At the r2SCAN molecular dynamics level, the recoil ejection of Br from the surface of rearranged form of bare monoclinic HfO2(001), then modified (O replaced by 2 Br: 0.9 per nm²) (kick along the outward normal to the Br atom, which has 1 Br-Hf bond to the surface and is outermost, 1.06 nm² cell at 0 K, one trajectory after a recoil of 6.005 eV) (remark: the fragment may still share charge with the slab where its flight was stopped) shows a net upward shift of the bromine atom 138.26 fs into the trajectory of 3.54 Å.